DFT results

In2MgSe2S2 [C2] / r2SCAN meta-GGA / theoretical smallest direct gap: 1.836 eV
FeLa2LiO6 [R-3], -0.75% uniaxial strain along [0001] / HSE06 hybrid DFT (remark: not the ground state) / volume: 11.1 Å³/atom
TaLu2YO7 [Cmcm], +2.25% biaxial strain in the (001) plane, other dimensions held / r2SCAN meta-GGA / hole mass (harmonic mean over directions): 1.564 m_e / energy relative to the unstrained cell: 14.25 meV/atom / mean in-plane stress, positive in tension: 8.127 GPa
Ag8Au [I4/mmm], +1% biaxial strain in the (001) plane / PET-MAD-S 1.6 (machine-learned potential) / volume: 17.6 Å³/atom